Computed values

* rhombohedral AlPt3Zr2 (R-3m, No. 166): DFT-r2SCAN density 12.89 g/cm³, mean distance to the nearest neighbour 2.713 Å, lattice constant a 5.358 Å, lattice constant c 12.36 Å, mean distance from the Zr site to its 16 nearest neighbours 3.115 Å
* ZrGa2 (Cmcm): DFT-PBEsol density 7.143 g/cm³, mean distance to the nearest neighbour 2.731 Å, lattice constant a 4.005 Å, lattice constant b 14.16 Å, lattice constant c 3.782 Å, mean distance from the Zr site to its 12 nearest neighbours 2.950 Å
* rhombohedral Pb4SSeTe2 (R3m, No. 160): DFT-r2SCAN density 7.090 g/cm³, mean distance to the nearest neighbour 2.882 Å, lattice constant a 5.361 Å, lattice constant c 33.73 Å, mean distance from the Pb site to its 4 nearest neighbours 3.043 Å
* cubic PbSc3 (Pm-3m, No. 221): DFT-r2SCAN density 6.014 g/cm³, mean distance to the nearest neighbour 3.220 Å, lattice constant a 4.554 Å, mean distance from the Sc site to its 12 nearest neighbours 3.220 Å
* tetragonal Au2Hf3 (I4/mmm, No. 139): DFT-r2SCAN density 15.42 g/cm³, lattice constant a 3.464 Å, lattice constant c 16.68 Å, mean distance from the Hf site to its 14 nearest neighbours 3.205 Å
* orthorhombic Cu5Mo (Cmmm, No. 65): DFT-r2SCAN density 9.331 g/cm³, mean distance to the nearest neighbour 2.496 Å, lattice constant a 4.240 Å, lattice constant b 8.191 Å, lattice constant c 4.240 Å, mean distance from the Cu site to its 12 nearest neighbours 2.634 Å
* monoclinic Sc2Na2SeTe3 (C2, No. 5): DFT-PBEsol density 3.763 g/cm³, mean distance to the nearest neighbour 2.715 Å, lattice constant a 11.89 Å, lattice constant b 7.409 Å, lattice constant c 7.352 Å, β of the conventional cell 125.5 °
* monoclinic Ni2PdCu (P2/m, No. 10): DFT-r2SCAN density 9.930 g/cm³, mean distance to the nearest neighbour 2.560 Å, mean distance from Pd to its 12 nearest neighbours 2.571 Å, mean distance from Cu to its 12 nearest neighbours 2.571 Å
* Zn2SeS (P-4m2), 3 + 3 superlattice: DFT-r2SCAN density 4.756 g/cm³, mean distance to the nearest neighbour 2.387 Å, lattice constant a 3.911 Å, lattice constant c 16.56 Å, mean distance from S to its 4 nearest neighbours 2.351 Å, mean distance from Se to its 4 nearest neighbours 2.437 Å
* Mg2SiGePSb3 (P1): DFT-r2SCAN density 4.026 g/cm³, mean distance to the nearest neighbour 2.472 Å, lattice constant a 6.183 Å, lattice constant b 6.298 Å, lattice constant c 7.201 Å, mean distance from Si to its 4 nearest neighbours 2.504 Å
* tetragonal AlCd2AuSe4 (I-42m, No. 121): DFT-HSE06 density 5.974 g/cm³, mean distance to the nearest neighbour 2.497 Å, lattice constant a 6.020 Å, lattice constant c 11.73 Å, mean distance from the Au site to its 4 nearest neighbours 2.646 Å
* L12 Pt3Fe, biaxially strained by -1.6% in the (001) plane: DFT-r2SCAN (remark: not the ground state) density 18.32 g/cm³, mean distance to the nearest neighbour 2.706 Å, shortest distance from Pt to its first shell of neighbours 2.706 Å, longest distance from Pt to its first shell of neighbours 2.756 Å, strain normal to the (001) plane 1.995 % [measured: unstrained Pt3Fe (isoferroplatinum, Pm-3m): density = 18.41 g/cm³ (calculated from X-ray cell)]
* rhombohedral AlNiPSe (R3m, No. 160): DFT-r2SCAN density 4.166 g/cm³, mean distance to the nearest neighbour 2.272 Å, lattice constant a 3.853 Å, lattice constant c 18.20 Å, mean distance from the Ni site to its 4 nearest neighbours 2.289 Å
* orthorhombic Sr2Si3Ge (Pmm2, No. 25): DFT-r2SCAN density 3.803 g/cm³, mean distance to the nearest neighbour 2.695 Å, lattice constant a 3.968 Å, lattice constant b 4.600 Å, lattice constant c 7.943 Å, mean distance from the Si site to its 3 nearest neighbours 2.441 Å
* rhombohedral Ag3K3P2 (R-3m, No. 166): DFT-r2SCAN density 3.954 g/cm³, mean distance to the nearest neighbour 2.811 Å, lattice constant a 5.930 Å, lattice constant c 20.80 Å, mean distance from the P site to its 3 nearest neighbours 2.456 Å
* rhombohedral Y4SrBa2O9 (R3, No. 146): DFT-r2SCAN density 5.331 g/cm³, mean distance to the nearest neighbour 2.297 Å, lattice constant a 6.043 Å, lattice constant c 25.47 Å, mean distance from Sr to its 3 nearest neighbours 2.505 Å, mean distance from Ba to its 3 nearest neighbours 2.648 Å
* trigonal VSiGe (P3212, No. 153): DFT-r2SCAN density 6.248 g/cm³, mean distance to the nearest neighbour 2.527 Å, lattice constant a 4.655 Å, lattice constant c 6.444 Å, mean distance from Ge to its 10 nearest neighbours 2.626 Å, mean distance from Si to its 10 nearest neighbours 2.624 Å
* orthorhombic Co2Ce2Si5Ge (Amm2, No. 38): DFT-r2SCAN density 6.267 g/cm³, mean distance to the nearest neighbour 2.395 Å, lattice constant a 5.829 Å, lattice constant b 5.823 Å, lattice constant c 9.541 Å, mean distance from Ge to its nearest neighbour 2.298 Å
* monoclinic Pb3Sc4Ge (Cm, No. 8): DFT-r2SCAN density 7.662 g/cm³, mean distance to the nearest neighbour 2.908 Å, lattice constant a 8.439 Å, lattice constant b 8.273 Å, lattice constant c 5.828 Å, β of the conventional cell 111.4 °
* tetragonal HgCd2MgTe4 (P-42m, No. 111): DFT-HSE06 density 5.705 g/cm³, mean distance to the nearest neighbour 2.816 Å, lattice constant a 6.533 Å, lattice constant c 6.548 Å, mean distance from Cd to its 4 nearest neighbours 2.840 Å, mean distance from Hg to its 4 nearest neighbours 2.845 Å
* tetragonal In2Pt2CdSc (P-4m2, No. 115): DFT-r2SCAN density 9.847 g/cm³, mean distance to the nearest neighbour 2.761 Å, lattice constant a 4.532 Å, lattice constant c 6.381 Å, mean distance from the Sc site to its 4 nearest neighbours 2.742 Å
* tetragonal Ca4SSe3 (P4/mmm, No. 123): DFT-r2SCAN density 3.510 g/cm³, mean distance to the nearest neighbour 2.904 Å, lattice constant a 4.157 Å, lattice constant c 11.75 Å, mean distance from the Ca site to its 6 nearest neighbours 2.939 Å
* triclinic Zn2Mg2Hg3Se7 (P1, No. 1): DFT-HSE06 density 5.944 g/cm³, mean distance to the nearest neighbour 2.536 Å, lattice constant a 7.287 Å, lattice constant b 7.321 Å, lattice constant c 7.332 Å, mean distance from Zn to its 4 nearest neighbours 2.483 Å
* rhombohedral Al4InAs4P (R3m, No. 160): DFT-r2SCAN density 3.922 g/cm³, mean distance to the nearest neighbour 2.448 Å, lattice constant a 4.043 Å, lattice constant c 49.65 Å, mean distance from the P site to its 4 nearest neighbours 2.426 Å